DFT results

The reaction [C5HF6O2]* + HfCl4 → Cl* + [C5HF6O2]HfCl3* at a full inhibitor layer of hexafluoroacetylacetone (enol) (bound by Hhfac → C5HO2F6* + ½ H2; 2.5 per nm²) on clean (0001) facet of Ru (1.57 nm² cell) was studied in r2SCAN+rVV10 (remark: not checked against measurements; from a constrained structure, not a true saddle; the top may be a constrained point on the way into the layer), where its transition-state energy (relative to the separated reactants) equals 0.24 eV.

Within optB88-vdW//r2SCAN+rVV10, the reaction [C5H7O2]* + Mo(C6H6)2 → [C5H7O2]Mo(C6H6)* + C6H6 at a full inhibitor layer of acetylacetone (enol) (bound by Hacac → C5H7O2* + ½ H2; 3.4 per nm²), less one molecule per cell, on pristine TiN(100) (1.78 nm² cell) (remark: not checked against measurements; a structure isn't fully relaxed; the top may be a constrained point on the way into the layer) is found to have a transition-state energy (relative to the separated reactants) of 1.06 eV.

Within optB88-vdW//r2SCAN+rVV10, the reaction O-[C4H12NSi]* + Mo(NtBu)2(NMe2)2 → O-Mo(NtBu)2(NMe2)* + [C4H12NSi]NMe2 (Mo(NtBu)2(NMe2)2 = bis(tert-butylimido)bis(dimethylamido)molybdenum) at a full inhibitor layer of bis(dimethylamino)dimethylsilane (bound by SiMe2(NMe2)2 + H* → SiC4H12N* + C2H7N; 2.1 per nm²) on amorphous SiO$_{2}$ with 4.1 OH/nm² (1.45 nm² cell) (remark: not checked against measurements; from a constrained structure, not a true saddle; one patch of a glass that a learned potential made; the slab has a lower form) is found to have a transition-state energy (relative to the separated reactants) of 0.97 eV and an activation barrier (from the adsorbed state) of 2.11 eV.

Within optB88-vdW//r2SCAN+rVV10, the reaction Ru(tmm)(CO)3 → Ru(tmm)(CO)2* + CO* (Ru(tmm)(CO)3 = tricarbonyl(trimethylenemethane)ruthenium) at a full inhibitor layer of acetic acid (bound by AcOH → C2H3O2* + ½ H2; 7.4 per nm²) on clean (110) facet of W (1.48 nm² cell) (remark: not checked against measurements; from a constrained structure, not a true saddle) is found to have a transition-state energy (relative to the separated reactants) of 6.77 eV, an activation barrier (from the adsorbed state) of 7.24 eV and a shift of the transition-state energy by the inhibitor (inhibited less uninhibited surface, each at its best site) of 11.32 eV.

Within HSE06-D3(BJ)//r2SCAN+rVV10, the reaction [CHO2]* + MoO2Cl2 → Cl* + [CHO2]MoO2Cl* at a full inhibitor layer of HCOOH (bound by HCOOH + OH* → CHO2* + H2O; 4.5 per nm²), less one molecule per cell, on amorphous Al2O3 with 7.2 OH per nm² (1.11 nm² cell) (remark: not checked against measurements; one patch of a glass that a learned potential made; other bonds change too; the slab has a lower form) is found to have a transition-state energy (relative to the separated reactants) of -0.03 eV, an activation barrier (from the adsorbed state) of 0.93 eV and a reaction energy (from the separated reactants to the adsorbed products) of -0.50 eV.

Within optB88-vdW//r2SCAN+rVV10, the reaction [CH3O3S]* + HfCp(NMe2)3 → NMe2* + [CH3O3S]Hf(C5H5)(NMe2)2 (HfCp(NMe2)3 = (cyclopentadienyl)tris(dimethylamido)hafnium) at a full inhibitor layer of methanesulfonic acid (bound by MeSO3H + NH2* → CH3SO3* + NH3; 3.4 per nm²) on amorphous Si3N4 with 4.3 NH2 and 4.3 NH per nm² (1.16 nm² cell) (remark: not checked against measurements; from a constrained structure, not a true saddle; its edge-sharing tetrahedra may be unusually reactive; one patch of a glass that a learned potential made; the slab has a lower form) is found to have a transition-state energy (relative to the separated reactants) of 3.22 eV and an activation barrier (from the adsorbed state) of 4.24 eV.

The reaction O-H* + Hf(NEtMe)4 → O-Hf(NEtMe)3* + HNEtMe (Hf(NEtMe)4 = tetrakis(ethylmethylamido)hafnium) at a full inhibitor layer of butylphosphonic acid (bound by BuPO3H2 + OH* → PC4H10O3* + H2O; 3.3 per nm²) on amorphous HfO$_{2}$ with 6.7 OH/nm² (1.19 nm² cell) was studied in rev-vdW-DF2//r2SCAN+rVV10 (remark: not checked against measurements; a structure isn't fully relaxed; from a constrained structure, not a true saddle; one patch of a glass that a learned potential made; other bonds change too), where its transition-state energy (relative to the separated reactants) equals 3.95 eV, its activation barrier (from the adsorbed state) equals 4.67 eV and its shift of the transition-state energy by the inhibitor (inhibited less uninhibited surface, each at its best site) equals 5.70 eV.

Within optB88-vdW//r2SCAN+rVV10, the reaction Zr(NMe2)4 → C8H23N4Zr* + H* (by C-H scission; Zr(NMe2)4 = tetrakis(dimethylamido)zirconium) at a full inhibitor layer of acetic acid (bound by AcOH → C2H3O2* + ½ H2; 6.7 per nm²) on clean (111) facet of Cu (1.48 nm² cell) (remark: not checked against measurements; an unconfirmed saddle; the inhibitors move aside, over an unknown barrier) is found to have a transition-state energy (relative to the separated reactants) of 0.49 eV, an activation barrier (from the adsorbed state) of 1.28 eV and a shift of the transition-state energy by the inhibitor (inhibited less uninhibited surface, each at its best site) of 1.35 eV.

The reaction Si-H* + MoO2Cl2 → Si-MoO2Cl* + HCl (with one of its O inserted into a bond of the surface) on H-terminated Si(100)-(2×1), one H per surface dimer atom (1.18 nm² cell) was studied in rev-vdW-DF2//r2SCAN+rVV10 (remark: r2SCAN+rVV10 missed its lab check on barriers; a spin crossing wasn't calculated; a structure isn't fully relaxed; other bonds change too; the saddle may be that of another motion), where its transition-state energy (relative to the separated reactants) equals 0.71 eV and its largest barrier from a minimum on the path itself equals 1.19 eV.

The reaction Ru(tmm)(CO)3 → Ru(tmm)(CO)2* + CO (Ru(tmm)(CO)3 = tricarbonyl(trimethylenemethane)ruthenium) at a full inhibitor layer of acetic acid (bound by AcOH + OH* → C2H3O2* + H2O; 5.7 per nm²), less one molecule per cell, on wurtzite CoO(0001) with 5.7 bridging OH per nm² (a model of cobalt's native oxide) (1.40 nm² cell) was studied in HSE06-D3(BJ)//r2SCAN+rVV10 (remark: not checked against measurements), where its transition-state energy (relative to the separated reactants) equals 1.64 eV, its activation barrier (from the adsorbed state) equals 2.33 eV, its shift of the transition-state energy by the inhibitor (inhibited less uninhibited surface, each at its best site) equals 0.46 eV, its reaction energy (from the separated reactants to the adsorbed products) equals 1.19 eV and its reaction energy (from the separated reactants to the separated products) equals 1.20 eV.